| Compound | Space group | System | Theory | Remark | Result |
|---|---|---|---|---|---|
| LiAuCuAl | F-43m | keeping the LiAuAgAl lattice | SCAN | - | density of states within about 0.2 eV of the Fermi energy 0.272 states/eV per atom; Fermi velocity averaged over the Fermi surface 11.81 10⁵ m/s |
| Fe<sub>4</sub>O<sub>3</sub>S<sub>3</sub> | R32 | 5 GPa | PBE | not the ground state | density of states within about 0.2 eV of the Fermi energy 0.667 states/eV per atom; spin polarization around the Fermi energy -92.77 %; maximum site-projected spin moment 1.203 μB |
| rock salt ZrN | Fm-3m | 10 GPa | PBE | - | density of states within about 0.2 eV of the Fermi energy 0.325 states/eV per atom; Fermi velocity averaged over the Fermi surface 10.34 10⁵ m/s |
| Zr2Ti3N5 | C2/m | at 3 GPa | SCAN | - | density of states within about 0.2 eV of the Fermi energy 0.397 states/eV per atom |